DFT results

Compound	Space group	Method	Result
Al3N4Sc	Cm	HSE	computed energy gap 5.06 eV
K2O4Zn3	C2/c	Boltzmann equation in r2SCAN	Wigner coherence term as a fraction of the total lattice thermal conductivity at 300 K (r2SCAN, Boltzmann transport) 13.58 %; lattice thermal conductivity anisotropy ratio κ_max/κ_min at 300 K (BTE, r2SCAN) 1.67; lowest directional κL at 300 K (r2SCAN) 2.12 W/mK; mean ratio of phonon line width to phonon frequency at 300 K (DFT-BTE, r2SCAN) 2.72 %; orientation-averaged phonon thermal conductivity at 300 K from r²SCAN Boltzmann transport calculations 2.65 W/mK